DFT results

* the reaction Ru(cymene)(chd)* → Ru(chd)* + cymene* on Ru(0001) precovered with 3.8 NH per nm², 1.59 nm² cell, chd: 1,3-cyclohexadiene, cymene: p-cymene: harmonic transition-state theory on r2SCAN+rVV10//rev-vdW-DF2 (remark: the same calculation in rev-vdW-DF2 missed its lab check on clean surfaces' barriers; any barrier to entering the layer is left out; DFT didn't follow the whole path; the saddle is mainly another motion than the bond's breaking; may be too fast, as any rise to the separated fragments isn't counted) log10 of the reactive sticking coefficient at 300 °C, neglecting site blocking by the layer -1.4
* loss of one F atom from adsorbed MoF$_5$ to the Mo(110) surface, leaving MoF$_4$* and F*, at a fluorine precoverage of 10.7 atoms per nm², in-plane cell area 1.12 nm²: harmonic transition-state theory on optB88-vdW//rev-vdW-DF2 (remark: the same calculation in rev-vdW-DF2 missed its lab check on clean surfaces' barriers; the layer has a lower arrangement that the search missed; the layer rearranges into a higher form than its reference, and a lower one may exist; may be too fast, as any rise to the separated fragments isn't counted) log10 of the reactive sticking coefficient at 300 °C, neglecting site blocking by the layer 0.0